- the gas-phase dissociative electron attachment e⁻ + NbCl5(PH3) → NbCl4(PH3)⁻ + Cl: PBE0-D3(BJ)//ωB97X-D3(BJ) (remark: not checked against measurements) 0 K thermochemical threshold energy 0.42 eV
- ethylenediamine-assisted reaction SiF₃-OSi(OH)₃ + H2O (aq, Si-O cleavage, SiO₂ cluster model), 3 additional explicit water molecules, 1 M etchant, associative mechanism: r²SCAN-D4/SMD//B3LYP-D4 (remark: this method missed its lab check) ΔG‡(25 °C, largest rise from reactants or any earlier minimum) 42.5 kJ mol⁻¹, decadic logarithm of the Eyring–Polanyi rate per bond in s⁻¹ at 25 °C with etchant at 1 mol dm⁻³ 5.4
- zinc-blende SiC, Mg at an interstitial site, +2 charge state, 1 × 10²⁰ defects per cm³, excluding phonon scattering by free carriers: r²SCAN + T-matrix and Boltzmann transport (remark: this method missed its lab check on dopants that give free carriers; the defect's scattering is probably a little low) mean phonon-defect scattering rate τ⁻¹ at a frequency of 2 THz 0.15 ns⁻¹, mean phonon-defect scattering rate τ⁻¹ at a frequency of 3 THz 0.86 ns⁻¹, mean phonon-defect scattering rate τ⁻¹ at a frequency of 4 THz 3.2 ns⁻¹, mean phonon-defect scattering rate τ⁻¹ at a frequency of 6 THz 25 ns⁻¹, mean phonon-defect scattering rate τ⁻¹ at a frequency of 8 THz 120 ns⁻¹, mean phonon-defect scattering rate τ⁻¹ at a frequency of 12 THz 220 ns⁻¹
- TiN in Fm3̄m, cubic, W-on-Ti substitution, Δμ_i ≤ 0 and vacancy E_f ≥ 0 as the only bounds on the rich limits, no limits from other compounds: PBEsol on r²SCAN geometries (remark: not checked against measurements) heat of solution of bulk tungsten at the Ti-rich limit 2.32 eV, heat of solution of bulk tungsten at the N-rich limit -0.22 eV
- gas-phase reaction Sc(iBu)3 → Sc(iBu)2 + iBu: a collision-limit estimate on CCSD(T)//PBE0-D3(BJ) (remark: not checked against measurements) upper bound on log10(k∞/s⁻¹) at 200 °C -14.2, upper bound on log10(k∞/s⁻¹) at 300 °C -8.1, upper bound on log10(k∞/s⁻¹) at 400 °C -3.9
- W(110) with 3.5 Cl per nm² on its terrace, etch step *WCl + *Cl → WCl2(g) (the W is an adatom, and takes Cl from the terrace), 1.13 nm² cell: r²SCAN+rVV10 zero-point correction to the activation barrier -0.02 eV
- InGaZnO₄ in a low-density amorphous state at 5.24 g/cm³, O atom (bonded to 2 In, 1 Ga and 1 Zn; 2.93 Å from the defect) at an O vacancy holding two H (charge +2; as one H on metal and a hydroxyl; the missing O was bonded to 2 Ga and 1 Zn; nearest metals Ga at 1.9 Å, Ga at 1.9 Å, Zn at 2.6 Å, In at 3.6 Å and Ga at 3.8 Å): HSE06 on r²SCAN geometries (remark: such values missed their lab check; a learned potential made the glass) oxygen-17 quadrupolar coupling C_Q 2.88 MHz
- aqueous cleavage of the Si-N bond of Si(NH2)2-NH in the ring Si(NH2)2NH(SiH2NH)2 (a cluster model of silicon nitride) by F⁻, 3 additional explicit water molecules, 1 M etchant, associative mechanism: r²SCAN-D4/SMD//B3LYP-D4 (remark: this method missed its lab check; in ωB97M-V/SMD it lies below a neighboring minimum, so is no barrier from that side) relative Gibbs energy of TS1 (Si-F formation, 25 °C, separated reactants taken as zero) 45.5 kJ mol⁻¹
- the gas-phase dissociative ionization e⁻ + MgH(iPr) → Mg(iPr)⁺ + H + 2 e⁻: r²SCAN-D4//ωB97X-D3(BJ) (remark: not checked against measurements) 0 K thermochemical threshold energy 9.13 eV
- a stack of α-In2Se3 (fourfold side down), α-In2Se3 (fourfold side down) and α-In2Se3 (fourfold side up) (bottom to top) in AbBcA BcCaB CbAaC stacking, sites lettered from the bottom, anions in capitals: rev-vdW-DF2 (remark: not checked against measurements; rough, as the gap is nearly or fully closed) site-averaged electrostatic potential difference φ_2 − φ_1 (layers indexed bottom to top) -795.2 mV, site-averaged electrostatic potential difference φ_3 − φ_2 (layers indexed bottom to top) 105.3 mV
- gaseous Al(O2CH), name: (formato)aluminium: B2GP-PLYP-D3(BJ)//ωB97X-D3(BJ) (remark: not checked against measurements) first vertical ionization energy 8.50 eV, IP_ad 8.20 eV
- bond scission of adsorbed H₂O that gives OH* and H* on iridium (211): r²SCAN+rVV10//rev-vdW-DF2 (remark: not checked against measurements) reaction energy relative to isolated adsorbed species, without coadsorbate interactions -0.84 eV
- amorphous In-Ga-Zn oxide (In:Ga:Zn = 3:1:1), O atom (bonded to 3 In at 2.09 to 2.17 Å), defect-free, quenched sample 1: HSE06 on r²SCAN geometries (remark: such values missed their lab check; a learned potential made the glass) oxygen-17 quadrupolar coupling C_Q 4.54 MHz
- Ge(111), with one Cl on each top Ge atom: HSE06//r²SCAN+rVV10 (remark: a thin slab's edges, which may be those of its other face) vacuum-aligned VBM energy -6.37 eV, E_CBM − E_vac -5.29 eV
- e⁻ + As₂H₄ → [AsH₂]⁻ + AsH₂ (DEA, gas phase), parent molecule: diarsane: CCSD(T)//ωB97X-D3(BJ) (remark: not checked against measurements) 0 K thermochemical threshold energy 0.75 eV
- gaseous TaCl4(dmp), name: tetrachloro(3-dimethylaminopropyl)tantalum: PBE0-D3(BJ)//ωB97X-D3(BJ) (remark: not checked against measurements) first vertical ionization energy 9.14 eV, VEA 1.57 eV, EA_adiab 1.84 eV, negative-ion vertical detachment energy 2.10 eV